Relaxed structures from a DFT study of these cases:
- H2 adsorbed on AlN(0001), with NH2 on three in four of the top Al atoms and NH3 on the rest, carrying the product of N-H* + MoCp2H2 → N-MoH2(C5H5)* + CpH
- the reaction MoH2(C5H5)* + H2 → MoH3* + CpH on AlN(0001), with NH2 on three in four of the top Al atoms and NH3 on the rest, carrying the product of N-H* + MoCp2H2 → N-MoH2(C5H5)* + CpH

They can include metastable forms and reference structures, such as a clean host or a free molecule. Learned potentials proposed many of the starting structures, and made any amorphous part.

A slab (Al48C5H42MoN60), relaxed in r2SCAN+rVV10 with the first 57 atoms held:
156
Lattice="10.7517 0 0 -5.3759 9.3113 0 0 0 30" pbc="T T F"
H 1.787 0.009 6
H -0.886 1.552 6
H 1.786 3.095 6
H 7.163 3.113 6
H 4.49 4.656 6
H 1.787 6.216 6
H 7.163 6.199 6
H -0.885 7.759 6
H 1.787 9.303 6
N 7.169 0.002 7.022
N 4.48 1.552 7.023
N 9.854 1.552 7.022
N 1.793 3.106 7.022
N 7.169 3.103 7.022
N -0.896 4.656 7.023
N 4.478 4.656 7.022
N -3.583 6.209 7.023
N 1.793 6.206 7.022
N -0.897 7.76 7.023
N 4.48 7.759 7.023
N -3.583 9.31 7.023
Al 3.621 0.063 7.587
Al 0.896 1.552 7.617
Al 6.199 1.552 7.587
Al 3.62 3.04 7.587
Al -1.755 3.167 7.587
Al 0.823 4.656 7.587
Al 6.272 4.656 7.617
Al -1.755 6.144 7.587
Al 3.62 6.271 7.587
Al 0.896 7.76 7.617
Al 6.199 7.759 7.587
Al 3.621 9.248 7.587
N 3.584 0 9.482
N 8.96 0 9.482
N 0.896 1.552 9.482
N 6.272 1.552 9.482
N -1.792 3.104 9.482
N 3.584 3.104 9.482
N 0.896 4.656 9.482
N 6.272 4.656 9.482
N -1.792 6.208 9.482
N 3.584 6.208 9.482
N -4.48 7.759 9.482
N 0.896 7.759 9.482
Al 1.792 0 10.07
Al 7.168 0 10.07
Al -0.896 1.552 10.07
Al 4.48 1.552 10.07
Al 1.792 3.104 10.07
Al 7.168 3.104 10.07
Al -0.896 4.656 10.07
Al 4.48 4.656 10.07
Al -3.584 6.208 10.07
Al 1.792 6.208 10.07
Al -0.896 7.759 10.07
Al 4.48 7.759 10.07
N 1.788 0.004 11.943
N 1.79 3.099 11.947
N -0.9 4.652 11.945
N 1.794 6.213 11.947
N -0.889 7.757 11.948
N -0.897 1.552 11.953
N 4.485 1.557 11.956
N 7.168 3.109 11.957
N 4.485 4.659 11.954
N 7.166 6.201 11.951
N 4.479 7.757 11.961
N 1.79 9.309 11.955
Al 0.891 4.66 12.54
Al -1.794 9.309 12.544
Al 8.957 0.003 12.569
Al 0.891 1.55 12.571
Al 6.281 1.556 12.572
Al -1.792 3.105 12.582
Al 3.583 3.111 12.56
Al 6.272 4.654 12.593
Al -1.791 6.204 12.564
Al 3.581 6.202 12.571
Al -4.471 7.758 12.558
Al 0.899 7.758 12.58
N 3.58 0.005 14.412
N 0.891 1.554 14.448
N 3.575 3.112 14.446
N 0.893 4.663 14.402
N -1.785 6.204 14.436
N -4.468 7.761 14.437
N 6.279 1.555 14.461
N -1.784 3.104 14.468
N 6.268 4.654 14.478
N 3.576 6.201 14.468
N 0.904 7.749 14.464
N 3.582 9.303 14.457
Al 4.476 1.55 14.97
Al 1.763 3.122 15.007
Al -0.904 7.765 15.044
Al 4.492 7.753 14.979
Al 1.802 0.009 15.061
Al -0.894 1.547 15.086
Al 7.183 3.112 15.112
Al 4.481 4.65 15.101
Al -0.874 4.656 15.062
Al -3.567 6.208 15.069
Al 1.774 6.182 15.058
Al 1.789 9.303 15.083
N 1.87 0.123 16.918
N 7.052 0.056 16.937
N 9.913 1.39 16.927
N 4.428 1.55 16.912
N 1.789 3.193 16.881
N -0.751 4.754 16.941
N 7.123 6.246 16.934
N -0.86 7.79 16.886
N 4.689 7.777 16.925
N 7.256 3.156 16.951
N 4.556 4.573 16.951
N 1.738 6.082 16.961
H 2.756 3.377 17.115
H -0.903 5.758 17.114
H 5.568 7.24 17.144
H 3.523 1.127 17.203
H 7.222 5.277 17.241
H -0.031 8.311 17.174
H 4.799 8.771 17.191
H 1.003 0.546 17.251
H 5.197 0.981 17.272
H 7.157 0.999 17.3
H 9.038 1.109 17.348
H 1.661 2.265 17.27
H 4.528 2.515 17.252
H -1.585 4.3 17.304
H 2.673 6.175 17.333
H -2.819 6.7 17.345
H 1.182 6.851 17.325
H -1.624 8.27 17.344
H 5.339 5.076 17.352
H -3.452 8.563 17.432
H -0.452 2.132 17.511
H 8.023 2.778 17.485
H 6.459 3.324 17.546
H 3.94 7.385 17.48
H 3.798 4.668 17.622
H 2.149 8.733 17.565
Mo 0.904 4.53 18.489
H 0.416 2.944 18.832
H 2.514 4.144 18.914
H -0.467 7.026 19.126
C -0.037 6.169 19.617
H -1.756 4.729 19.76
C -0.723 4.96 19.971
H 2.107 6.755 20.006
C 1.318 6.023 20.079
C 0.177 4.124 20.686
C 1.425 4.767 20.752
H -0.047 3.148 21.083
H 2.312 4.37 21.215

A slab (Al48C5H44MoN60), relaxed in r2SCAN+rVV10 with the first 57 atoms held:
158
Lattice="10.7517 0 0 -5.3759 9.3113 0 0 0 30" pbc="T T F"
H 1.787 0.009 6
H -0.886 1.552 6
H 1.786 3.095 6
H 7.163 3.113 6
H 4.49 4.656 6
H 1.787 6.216 6
H 7.163 6.199 6
H -0.885 7.759 6
H 1.787 9.303 6
N 7.169 0.002 7.022
N 4.48 1.552 7.023
N 9.854 1.552 7.022
N 1.793 3.106 7.022
N 7.169 3.103 7.022
N -0.896 4.656 7.023
N 4.478 4.656 7.022
N -3.583 6.209 7.023
N 1.793 6.206 7.022
N -0.897 7.76 7.023
N 4.48 7.759 7.023
N -3.583 9.31 7.023
Al 3.621 0.063 7.587
Al 0.896 1.552 7.617
Al 6.199 1.552 7.587
Al 3.62 3.04 7.587
Al -1.755 3.167 7.587
Al 0.823 4.656 7.587
Al 6.272 4.656 7.617
Al -1.755 6.144 7.587
Al 3.62 6.271 7.587
Al 0.896 7.76 7.617
Al 6.199 7.759 7.587
Al 3.621 9.248 7.587
N 3.584 0 9.482
N 8.96 0 9.482
N 0.896 1.552 9.482
N 6.272 1.552 9.482
N -1.792 3.104 9.482
N 3.584 3.104 9.482
N 0.896 4.656 9.482
N 6.272 4.656 9.482
N -1.792 6.208 9.482
N 3.584 6.208 9.482
N -4.48 7.759 9.482
N 0.896 7.759 9.482
Al 1.792 0 10.07
Al 7.168 0 10.07
Al -0.896 1.552 10.07
Al 4.48 1.552 10.07
Al 1.792 3.104 10.07
Al 7.168 3.104 10.07
Al -0.896 4.656 10.07
Al 4.48 4.656 10.07
Al -3.584 6.208 10.07
Al 1.792 6.208 10.07
Al -0.896 7.759 10.07
Al 4.48 7.759 10.07
N 1.787 0.004 11.943
N 1.79 3.099 11.947
N -0.9 4.652 11.946
N 1.794 6.213 11.947
N -0.889 7.757 11.948
N 4.485 1.557 11.955
N 9.855 1.552 11.954
N 7.168 3.109 11.956
N 4.484 4.659 11.954
N 7.166 6.201 11.951
N 4.479 7.757 11.962
N 1.79 9.309 11.955
Al 0.891 4.66 12.541
Al -1.794 9.309 12.544
Al 8.957 0.003 12.57
Al 0.891 1.55 12.571
Al 6.281 1.556 12.572
Al -1.792 3.105 12.581
Al 3.583 3.111 12.559
Al 6.273 4.654 12.592
Al -1.791 6.204 12.564
Al 3.58 6.203 12.571
Al -4.472 7.758 12.558
Al 0.899 7.758 12.58
N 3.58 0.005 14.412
N 0.891 1.555 14.449
N 3.575 3.112 14.444
N 0.893 4.663 14.403
N -1.785 6.205 14.436
N -4.468 7.761 14.437
N 6.279 1.555 14.461
N -1.785 3.103 14.467
N 6.269 4.654 14.477
N 3.575 6.202 14.469
N 0.904 7.749 14.464
N 3.582 9.303 14.458
Al 4.476 1.55 14.97
Al 1.764 3.122 15.009
Al -0.904 7.765 15.043
Al 4.492 7.753 14.982
Al 1.802 0.01 15.061
Al -0.894 1.547 15.087
Al 7.183 3.111 15.111
Al -0.875 4.655 15.059
Al 4.482 4.65 15.096
Al -3.567 6.208 15.069
Al 1.774 6.181 15.061
Al 1.788 9.304 15.084
N 1.87 0.125 16.918
N 7.05 0.052 16.937
N 9.912 1.391 16.927
N 4.427 1.556 16.911
N 1.79 3.195 16.884
N 4.549 4.569 16.944
N -0.759 4.744 16.939
N 7.124 6.247 16.935
N -0.858 7.795 16.886
N 4.696 7.774 16.927
N 7.253 3.159 16.951
N 1.712 6.088 16.965
H 2.755 3.387 17.121
H -0.918 5.746 17.115
H 5.579 7.239 17.139
H 1.003 0.55 17.249
H 3.525 1.13 17.204
H 4.519 2.526 17.246
H 7.217 5.279 17.245
H -0.036 8.331 17.169
H 4.805 8.768 17.194
H 5.2 0.995 17.274
H 7.165 0.988 17.314
H 9.041 1.099 17.349
H 1.669 2.266 17.271
H -1.592 4.285 17.295
H -2.817 6.699 17.346
H 1.09 6.822 17.297
H -1.628 8.268 17.342
H 5.33 5.068 17.354
H 2.619 6.255 17.376
H -3.454 8.566 17.433
H -0.455 2.131 17.514
H 8.014 2.767 17.483
H 6.453 3.319 17.544
H 3.959 7.378 17.494
H 3.776 4.706 17.589
H 2.122 8.71 17.564
Mo 0.893 4.526 18.492
H 0.436 2.932 18.837
H 2.505 4.149 18.926
H -0.534 6.99 19.121
C -0.089 6.143 19.616
H -1.775 4.662 19.752
H 4.283 5.672 19.75
H 4.858 6.128 19.881
C -0.749 4.918 19.966
H 2.035 6.783 20.015
C 1.265 6.03 20.085
C 0.168 4.104 20.686
C 1.399 4.777 20.759
H -0.034 3.123 21.083
H 2.293 4.401 21.228

A slab (Al48C5H44MoN60), relaxed in r2SCAN+rVV10 with the first 57 atoms held:
158
Lattice="10.7517 0 0 -5.3759 9.3113 0 0 0 30" pbc="T T F"
H 1.787 0.009 6
H -0.886 1.552 6
H 1.786 3.095 6
H 7.163 3.113 6
H 4.49 4.656 6
H 1.787 6.216 6
H 7.163 6.199 6
H -0.885 7.759 6
H 1.787 9.303 6
N 7.169 0.002 7.022
N 4.48 1.552 7.023
N 9.854 1.552 7.022
N 1.793 3.106 7.022
N 7.169 3.103 7.022
N -0.896 4.656 7.023
N 4.478 4.656 7.022
N -3.583 6.209 7.023
N 1.793 6.206 7.022
N -0.897 7.76 7.023
N 4.48 7.759 7.023
N -3.583 9.31 7.023
Al 3.621 0.063 7.587
Al 0.896 1.552 7.617
Al 6.199 1.552 7.587
Al 3.62 3.04 7.587
Al -1.755 3.167 7.587
Al 0.823 4.656 7.587
Al 6.272 4.656 7.617
Al -1.755 6.144 7.587
Al 3.62 6.271 7.587
Al 0.896 7.76 7.617
Al 6.199 7.759 7.587
Al 3.621 9.248 7.587
N 3.584 0 9.482
N 8.96 0 9.482
N 0.896 1.552 9.482
N 6.272 1.552 9.482
N -1.792 3.104 9.482
N 3.584 3.104 9.482
N 0.896 4.656 9.482
N 6.272 4.656 9.482
N -1.792 6.208 9.482
N 3.584 6.208 9.482
N -4.48 7.759 9.482
N 0.896 7.759 9.482
Al 1.792 0 10.07
Al 7.168 0 10.07
Al -0.896 1.552 10.07
Al 4.48 1.552 10.07
Al 1.792 3.104 10.07
Al 7.168 3.104 10.07
Al -0.896 4.656 10.07
Al 4.48 4.656 10.07
Al -3.584 6.208 10.07
Al 1.792 6.208 10.07
Al -0.896 7.759 10.07
Al 4.48 7.759 10.07
N 1.787 0.004 11.943
N 1.79 3.099 11.947
N -0.901 4.652 11.946
N 1.794 6.213 11.947
N -0.889 7.757 11.948
N 4.484 1.557 11.955
N 9.854 1.552 11.953
N 7.168 3.109 11.957
N 4.484 4.659 11.954
N 7.166 6.201 11.951
N 4.479 7.757 11.962
N 1.79 9.309 11.955
Al 0.891 4.66 12.54
Al -1.794 9.309 12.544
Al 8.957 0.003 12.57
Al 0.891 1.55 12.571
Al 6.281 1.556 12.572
Al -1.792 3.105 12.581
Al 3.583 3.111 12.56
Al 6.272 4.654 12.593
Al -1.791 6.204 12.563
Al 3.58 6.202 12.571
Al -4.472 7.758 12.558
Al 0.899 7.758 12.58
N 3.58 0.005 14.412
N 0.891 1.554 14.448
N 3.575 3.113 14.445
N 0.893 4.663 14.402
N -1.785 6.205 14.436
N -4.468 7.761 14.438
N 6.279 1.555 14.461
N -1.785 3.103 14.468
N 6.268 4.654 14.479
N 3.575 6.202 14.469
N 0.904 7.749 14.464
N 3.582 9.303 14.458
Al 4.476 1.55 14.971
Al 1.763 3.122 15.007
Al -0.904 7.765 15.043
Al 4.492 7.753 14.981
Al 1.802 0.009 15.061
Al -0.894 1.547 15.086
Al 7.183 3.111 15.112
Al -0.875 4.655 15.06
Al 4.481 4.65 15.1
Al -3.568 6.208 15.069
Al 1.773 6.181 15.058
Al 1.788 9.303 15.083
N 1.87 0.125 16.918
N 7.051 0.054 16.937
N 9.913 1.39 16.927
N 4.427 1.554 16.912
N 1.791 3.193 16.881
N -0.755 4.749 16.939
N 7.124 6.247 16.935
N -0.859 7.793 16.886
N 4.69 7.777 16.928
N 7.254 3.156 16.952
N 4.553 4.574 16.951
N 1.724 6.082 16.961
H 2.756 3.384 17.115
H -0.909 5.752 17.114
H 5.57 7.241 17.144
H 3.524 1.129 17.204
H 4.523 2.521 17.25
H 7.222 5.278 17.243
H -0.033 8.322 17.17
H 4.8 8.771 17.193
H 1.003 0.548 17.25
H 5.199 0.989 17.273
H 7.16 0.993 17.307
H 9.039 1.106 17.348
H 1.668 2.265 17.269
H -1.587 4.293 17.299
H -2.818 6.701 17.346
H 1.137 6.836 17.31
H -1.625 8.268 17.343
H 5.338 5.073 17.353
H 2.647 6.21 17.35
H -3.452 8.566 17.433
H -0.453 2.131 17.512
H 8.018 2.774 17.487
H 6.455 3.323 17.545
H 3.945 7.385 17.487
H 3.791 4.686 17.614
H 2.134 8.721 17.565
Mo 0.9 4.527 18.488
H 0.422 2.938 18.831
H 2.511 4.143 18.917
H -0.491 7.009 19.121
C -0.053 6.158 19.614
H -1.758 4.699 19.763
C -0.727 4.941 19.97
H 2.087 6.765 19.998
C 1.304 6.026 20.076
C 0.183 4.116 20.687
C 1.423 4.773 20.752
H -0.03 3.139 21.086
H 2.314 4.387 21.218
H -0.268 6.597 22.575
H -0.381 6.836 23.268

A slab (Al48C5H42MoN60), relaxed in r2SCAN+rVV10 with the first 57 atoms held:
156
Lattice="10.7517 0 0 -5.3759 9.3113 0 0 0 30" pbc="T T F"
H 1.787 0.009 6
H -0.886 1.552 6
H 1.786 3.095 6
H 7.163 3.113 6
H 4.49 4.656 6
H 1.787 6.216 6
H 7.163 6.199 6
H -0.885 7.759 6
H 1.787 9.303 6
N 7.169 0.002 7.022
N 4.48 1.552 7.023
N 9.854 1.552 7.022
N 1.793 3.106 7.022
N 7.169 3.103 7.022
N -0.896 4.656 7.023
N 4.478 4.656 7.022
N -3.583 6.209 7.023
N 1.793 6.206 7.022
N -0.897 7.76 7.023
N 4.48 7.759 7.023
N -3.583 9.31 7.023
Al 3.621 0.063 7.587
Al 0.896 1.552 7.617
Al 6.199 1.552 7.587
Al 3.62 3.04 7.587
Al -1.755 3.167 7.587
Al 0.823 4.656 7.587
Al 6.272 4.656 7.617
Al -1.755 6.144 7.587
Al 3.62 6.271 7.587
Al 0.896 7.76 7.617
Al 6.199 7.759 7.587
Al 3.621 9.248 7.587
N 3.584 0 9.482
N 8.96 0 9.482
N 0.896 1.552 9.482
N 6.272 1.552 9.482
N -1.792 3.104 9.482
N 3.584 3.104 9.482
N 0.896 4.656 9.482
N 6.272 4.656 9.482
N -1.792 6.208 9.482
N 3.584 6.208 9.482
N -4.48 7.759 9.482
N 0.896 7.759 9.482
Al 1.792 0 10.07
Al 7.168 0 10.07
Al -0.896 1.552 10.07
Al 4.48 1.552 10.07
Al 1.792 3.104 10.07
Al 7.168 3.104 10.07
Al -0.896 4.656 10.07
Al 4.48 4.656 10.07
Al -3.584 6.208 10.07
Al 1.792 6.208 10.07
Al -0.896 7.759 10.07
Al 4.48 7.759 10.07
N 1.787 0.004 11.943
N 1.79 3.099 11.947
N -0.901 4.652 11.946
N 1.793 6.213 11.947
N -0.889 7.757 11.948
N 4.484 1.557 11.955
N 9.854 1.552 11.953
N 7.168 3.109 11.957
N 4.484 4.659 11.954
N 7.166 6.201 11.951
N 4.479 7.757 11.962
N 1.79 9.309 11.955
Al 0.891 4.66 12.54
Al -1.794 9.309 12.544
Al 8.957 0.003 12.569
Al 0.891 1.55 12.571
Al 6.281 1.556 12.572
Al -1.792 3.105 12.582
Al 3.583 3.111 12.56
Al 6.272 4.654 12.593
Al -1.791 6.204 12.564
Al 3.58 6.202 12.571
Al -4.471 7.758 12.558
Al 0.899 7.758 12.58
N 3.58 0.005 14.412
N 0.891 1.554 14.448
N 3.575 3.113 14.445
N 0.893 4.663 14.402
N -1.785 6.205 14.436
N -4.468 7.761 14.437
N 6.279 1.555 14.461
N -1.785 3.103 14.468
N 6.268 4.654 14.478
N 3.575 6.202 14.469
N 0.904 7.749 14.464
N 3.582 9.303 14.457
Al 4.476 1.55 14.971
Al 1.763 3.122 15.007
Al -0.904 7.765 15.044
Al 4.492 7.753 14.98
Al 1.802 0.009 15.061
Al -0.894 1.547 15.086
Al 7.183 3.111 15.112
Al -0.875 4.655 15.06
Al 4.481 4.65 15.1
Al -3.568 6.208 15.068
Al 1.773 6.181 15.06
Al 1.788 9.303 15.083
N 1.869 0.124 16.918
N 7.051 0.054 16.937
N 9.912 1.39 16.927
N 4.427 1.554 16.912
N 1.79 3.193 16.881
N -0.756 4.747 16.94
N 7.124 6.247 16.934
N -0.859 7.793 16.887
N 4.692 7.777 16.925
N 7.254 3.157 16.951
N 4.553 4.574 16.951
N 1.723 6.084 16.963
H 2.755 3.386 17.116
H -0.911 5.75 17.116
H 5.572 7.241 17.142
H 3.524 1.129 17.204
H 4.522 2.521 17.249
H 7.221 5.277 17.242
H -0.033 8.322 17.171
H 4.801 8.771 17.191
H 1.003 0.548 17.25
H 5.198 0.989 17.273
H 7.161 0.993 17.307
H 9.039 1.105 17.348
H 1.67 2.264 17.269
H -1.589 4.291 17.299
H -2.818 6.7 17.345
H 1.13 6.834 17.31
H -1.625 8.269 17.343
H 5.338 5.073 17.353
H 2.644 6.216 17.356
H -3.453 8.565 17.433
H -0.452 2.13 17.512
H 8.017 2.772 17.486
H 6.454 3.322 17.544
H 3.947 7.384 17.484
H 3.79 4.688 17.613
H 2.134 8.72 17.564
Mo 0.898 4.525 18.49
H 0.427 2.935 18.832
H 2.51 4.144 18.918
H -0.514 6.996 19.125
C -0.069 6.148 19.617
H -1.76 4.673 19.764
C -0.731 4.925 19.972
H 2.063 6.776 20.003
C 1.288 6.028 20.08
C 0.187 4.107 20.687
C 1.42 4.776 20.754
H -0.017 3.127 21.086
H 2.315 4.398 21.217

A slab (Al48C5H42MoN60), relaxed in r2SCAN+rVV10 with the first 57 atoms held:
156
Lattice="10.7517 0 0 -5.3759 9.3113 0 0 0 30" pbc="T T F"
H 1.787 0.009 6
H -0.886 1.552 6
H 1.786 3.095 6
H 7.163 3.113 6
H 4.49 4.656 6
H 1.787 6.216 6
H 7.163 6.199 6
H -0.885 7.759 6
H 1.787 9.303 6
N 7.169 0.002 7.022
N 4.48 1.552 7.023
N 9.854 1.552 7.022
N 1.793 3.106 7.022
N 7.169 3.103 7.022
N -0.896 4.656 7.023
N 4.478 4.656 7.022
N -3.583 6.209 7.023
N 1.793 6.206 7.022
N -0.897 7.76 7.023
N 4.48 7.759 7.023
N -3.583 9.31 7.023
Al 3.621 0.063 7.587
Al 0.896 1.552 7.617
Al 6.199 1.552 7.587
Al 3.62 3.04 7.587
Al -1.755 3.167 7.587
Al 0.823 4.656 7.587
Al 6.272 4.656 7.617
Al -1.755 6.144 7.587
Al 3.62 6.271 7.587
Al 0.896 7.76 7.617
Al 6.199 7.759 7.587
Al 3.621 9.248 7.587
N 3.584 0 9.482
N 8.96 0 9.482
N 0.896 1.552 9.482
N 6.272 1.552 9.482
N -1.792 3.104 9.482
N 3.584 3.104 9.482
N 0.896 4.656 9.482
N 6.272 4.656 9.482
N -1.792 6.208 9.482
N 3.584 6.208 9.482
N -4.48 7.759 9.482
N 0.896 7.759 9.482
Al 1.792 0 10.07
Al 7.168 0 10.07
Al -0.896 1.552 10.07
Al 4.48 1.552 10.07
Al 1.792 3.104 10.07
Al 7.168 3.104 10.07
Al -0.896 4.656 10.07
Al 4.48 4.656 10.07
Al -3.584 6.208 10.07
Al 1.792 6.208 10.07
Al -0.896 7.759 10.07
Al 4.48 7.759 10.07
N 1.788 0.004 11.943
N 1.79 3.099 11.947
N -0.901 4.652 11.945
N 1.794 6.213 11.947
N -0.889 7.757 11.948
N 4.485 1.557 11.956
N 9.854 1.552 11.953
N 7.168 3.109 11.957
N 4.485 4.659 11.954
N 7.166 6.201 11.951
N 4.479 7.757 11.962
N 1.79 9.309 11.955
Al 0.891 4.66 12.54
Al -1.794 9.309 12.544
Al 8.957 0.003 12.569
Al 0.891 1.55 12.571
Al 6.281 1.556 12.572
Al -1.792 3.105 12.582
Al 3.583 3.111 12.56
Al 6.272 4.654 12.593
Al -1.791 6.204 12.563
Al 3.581 6.202 12.571
Al -4.471 7.758 12.558
Al 0.899 7.758 12.58
N 3.58 0.005 14.412
N 0.891 1.554 14.448
N 3.575 3.113 14.446
N 0.893 4.663 14.402
N -1.785 6.205 14.435
N -4.468 7.761 14.437
N 6.279 1.555 14.461
N -1.784 3.104 14.468
N 6.268 4.654 14.478
N 3.576 6.202 14.469
N 0.904 7.749 14.464
N 3.582 9.303 14.457
Al 4.476 1.55 14.971
Al 1.763 3.122 15.007
Al -0.904 7.765 15.044
Al 4.492 7.753 14.98
Al 1.802 0.009 15.061
Al -0.894 1.547 15.086
Al 7.183 3.111 15.112
Al 4.481 4.65 15.101
Al -0.875 4.656 15.061
Al -3.568 6.208 15.068
Al 1.774 6.181 15.059
Al 1.788 9.303 15.083
N 1.87 0.123 16.918
N 7.051 0.055 16.937
N 9.912 1.39 16.927
N 4.426 1.551 16.912
N 1.787 3.194 16.881
N -0.756 4.751 16.94
N 7.123 6.246 16.934
N -0.86 7.791 16.886
N 4.69 7.778 16.925
N 7.254 3.157 16.952
N 4.555 4.573 16.951
N 1.733 6.082 16.962
H 2.754 3.378 17.118
H -0.909 5.755 17.115
H 5.569 7.241 17.143
H 3.522 1.128 17.203
H 7.221 5.277 17.241
H -0.031 8.315 17.171
H 4.8 8.772 17.191
H 1.003 0.547 17.251
H 5.196 0.984 17.273
H 7.157 0.996 17.304
H 9.037 1.107 17.346
H 1.659 2.266 17.269
H 4.525 2.518 17.251
H -1.589 4.296 17.299
H 2.661 6.188 17.345
H -2.819 6.7 17.345
H 1.162 6.844 17.32
H -1.624 8.269 17.344
H 5.337 5.076 17.353
H -3.452 8.564 17.432
H -0.454 2.131 17.512
H 8.018 2.774 17.488
H 6.455 3.325 17.543
H 3.942 7.386 17.481
H 3.794 4.674 17.618
H 2.142 8.727 17.565
Mo 0.898 4.529 18.489
H 0.42 2.94 18.833
H 2.51 4.148 18.911
H -0.444 7.041 19.132
C -0.03 6.175 19.62
H -1.773 4.764 19.742
C -0.739 4.977 19.965
H 2.122 6.723 20.028
C 1.321 6.002 20.087
C 0.141 4.12 20.678
C 1.401 4.738 20.753
H -0.104 3.146 21.068
H 2.277 4.322 21.219

A slab (Al48H38MoN60), relaxed in r2SCAN+rVV10 with the first 57 atoms held:
147
Lattice="10.7517 0 0 -5.3759 9.3113 0 0 0 30" pbc="T T F"
H 1.787 0.009 6
H -0.886 1.552 6
H 1.786 3.095 6
H 7.163 3.113 6
H 4.49 4.656 6
H 1.787 6.216 6
H 7.163 6.199 6
H -0.885 7.759 6
H 1.787 9.303 6
N 7.169 0.002 7.022
N 4.48 1.552 7.023
N 9.854 1.552 7.022
N 1.793 3.106 7.022
N 7.169 3.103 7.022
N -0.896 4.656 7.023
N 4.478 4.656 7.022
N -3.583 6.209 7.023
N 1.793 6.206 7.022
N -0.897 7.76 7.023
N 4.48 7.759 7.023
N -3.583 9.31 7.023
Al 3.621 0.063 7.587
Al 0.896 1.552 7.617
Al 6.199 1.552 7.587
Al 3.62 3.04 7.587
Al -1.755 3.167 7.587
Al 0.823 4.656 7.587
Al 6.272 4.656 7.617
Al -1.755 6.144 7.587
Al 3.62 6.271 7.587
Al 0.896 7.76 7.617
Al 6.199 7.759 7.587
Al 3.621 9.248 7.587
N 3.584 0 9.482
N 8.96 0 9.482
N 0.896 1.552 9.482
N 6.272 1.552 9.482
N -1.792 3.104 9.482
N 3.584 3.104 9.482
N 0.896 4.656 9.482
N 6.272 4.656 9.482
N -1.792 6.208 9.482
N 3.584 6.208 9.482
N -4.48 7.759 9.482
N 0.896 7.759 9.482
Al 1.792 0 10.07
Al 7.168 0 10.07
Al -0.896 1.552 10.07
Al 4.48 1.552 10.07
Al 1.792 3.104 10.07
Al 7.168 3.104 10.07
Al -0.896 4.656 10.07
Al 4.48 4.656 10.07
Al -3.584 6.208 10.07
Al 1.792 6.208 10.07
Al -0.896 7.759 10.07
Al 4.48 7.759 10.07
N 1.788 0.005 11.948
N -0.892 7.758 11.949
N -0.895 1.553 11.959
N 4.485 1.556 11.96
N 1.79 3.1 11.954
N 7.171 3.11 11.96
N -0.898 4.654 11.956
N 4.486 4.656 11.956
N 1.79 6.209 11.955
N 7.165 6.201 11.954
N 4.479 7.757 11.96
N 1.788 9.309 11.952
Al -1.795 9.309 12.544
Al 8.954 0.001 12.56
Al 0.894 1.551 12.573
Al 6.283 1.556 12.567
Al -1.791 3.106 12.582
Al 3.584 3.11 12.555
Al 0.891 4.654 12.554
Al 6.274 4.653 12.59
Al -1.794 6.207 12.56
Al 3.583 6.202 12.56
Al -4.473 7.759 12.555
Al 0.895 7.761 12.572
N 3.58 0.004 14.418
N 3.58 3.11 14.445
N 0.893 4.65 14.438
N -1.792 6.212 14.438
N -4.471 7.764 14.435
N 3.575 9.299 14.443
N 0.898 1.556 14.458
N 6.284 1.558 14.456
N -1.78 3.108 14.477
N 6.27 4.652 14.478
N 3.581 6.199 14.455
N 0.895 7.755 14.452
Al 4.484 1.548 14.962
Al 1.783 3.106 15.022
Al 1.786 6.2 15.039
Al -0.904 7.77 15.046
Al 4.487 7.754 14.975
Al 1.802 0.003 15.065
Al 9.856 1.534 15.074
Al 7.183 3.11 15.111
Al -0.891 4.669 15.051
Al 4.484 4.654 15.085
Al -3.578 6.213 15.067
Al 1.786 9.303 15.077
N 1.862 0.131 16.922
N 7.03 0.051 16.927
N 9.903 1.316 16.896
N 4.466 1.526 16.903
N 4.501 4.552 16.949
N 1.678 6.114 16.905
N 7.078 6.232 16.928
N -0.849 7.755 16.9
N 4.661 7.753 16.913
N 1.9 3.096 16.952
N 7.283 3.169 16.951
N -0.853 4.856 16.973
H 2.861 3.407 17.096
H -0.919 5.896 17.068
H 5.53 7.204 17.141
H 0.968 0.513 17.235
H 5.264 0.968 17.226
H 3.584 1.075 17.21
H 1.87 2.12 17.248
H 7.168 5.264 17.239
H 0.978 6.767 17.247
H -0.05 8.311 17.204
H 4.776 8.749 17.177
H 7.193 0.965 17.334
H 9.02 1.029 17.297
H 4.542 2.487 17.26
H -1.729 4.457 17.303
H 8.069 2.777 17.45
H 5.312 4.996 17.365
H -2.918 6.703 17.409
H -1.63 8.144 17.409
H -0.464 2.027 17.534
H 3.718 4.889 17.497
H 2.499 6.285 17.462
H 3.894 7.377 17.453
H -3.42 8.59 17.459
H 6.5 3.262 17.58
H 2.028 8.664 17.553
Mo 0.755 4.344 18.189
H -0.074 2.952 18.69
H 1.446 5.371 19.376
H 0.428 3.867 19.76
